formula & space group & case & theory & remark & hole mass (harmonic mean over directions) [m_e] \\
\hline
BaSrZnTeO6 & F-43m & - & revTPSS & - & 1.085 \\
monoclinic Bi2Sb2S3Te3 & Cm & - & LDA & - & 0.188 \\
Hf4PtS8Se2 & Cm & - & PBE+D3(BJ) & doubtful & 0.377 \\
MoSeTe & P-3m1 & sheet, 1 layer & PBEsol & - & 0.773 \\
Al5InP3As3 & P1 & - & PBEsol & - & 0.255 \\
cubic Rb2CdHgF6 & Fm-3m & - & PBEsol & doubtful & 0.921 \\
monoclinic Sn2Pt2S7Se & Cm & freestanding sheet, 1 layer & PBE+D3(BJ) & - & 0.605 \\
Li3AgF4 & Im-3m & - & PBE & doubtful & 1.207 \\